Task: estimate the r2SCAN meta-GGA result for neutral antisite iridium on the tantalum sublattice (Ir_Ta) in IrTa₂B₂ (space group P4/mbm, No. 127) (supercell size: 30 atoms).
Answer: average outward breathing displacement of the defect's nearest neighbours -0.015 Å and largest displacement magnitude among host-lattice atoms 0.094 Å

Task: estimate the r2SCAN meta-GGA result for a neutral oxygen vacancy defect (Vac_O) (site 4 of 5) in Fe₉O₁₀ (space group P1̄, No. 2) (supercell size: 38 atoms) (remark: not the ground state).
Answer: average outward breathing displacement of the defect's nearest neighbours -0.222 Å and largest displacement magnitude among host-lattice atoms 0.463 Å

Q: What does r2SCAN meta-GGA give for neutral antisite lanthanum on the yttrium sublattice (La_Y) in LuYLa₂O₆ (space group P2₁/c, No. 14) (supercell size: 40 atoms)?
A: The average outward breathing displacement of the defect's nearest neighbours is 0.101 Å and the largest displacement magnitude among host-lattice atoms is 0.134 Å.

Q: What does r2SCAN meta-GGA give for neutral antisite thallium on the scandium sublattice (Tl_Sc) in TlSc₃B (space group Pm3̄m, No. 221) (supercell size: 35 atoms)?
A: The average outward breathing displacement of the defect's nearest neighbours is 0.025 Å and the largest displacement magnitude among host-lattice atoms is 0.165 Å.

Q: What does r2SCAN meta-GGA give for a neutral Sb vacancy (site 2 of 3) in Sr2PtNi3Sb4 (space group P-4m2) (30-atom cell)?
A: The average outward breathing displacement of the defect's nearest neighbours is 0.153 Å and the largest displacement magnitude among host-lattice atoms is 0.166 Å.

Q: What does r2SCAN meta-GGA give for a neutral Ge-on-Ti antisite (10-fold site) in Ti4ZnGe7 (space group I-4m2) (48-atom cell)?
A: The average outward breathing displacement of the defect's nearest neighbours is 0.073 Å and the largest displacement magnitude among host-lattice atoms is 0.196 Å.

Q: What does r2SCAN meta-GGA give for a neutral manganese vacancy defect (Vac_Mn) in Pt₂MnTa (space group P4/mmm, No. 123) (supercell size: 32 atoms)?
A: The average outward breathing displacement of the defect's nearest neighbours is -0.015 Å and the largest displacement magnitude among host-lattice atoms is 0.048 Å.

Q: What does r2SCAN meta-GGA give for a neutral gallium vacancy defect (Vac_Ga) (next to 3 P) in Ga₄NP₂Sb (space group P3m1, No. 156) (supercell size: 32 atoms) (remark: doubtful: the result may have an error that comes from the set-up or the analysis)?
A: The average outward breathing displacement of the defect's nearest neighbours is 0.010 Å.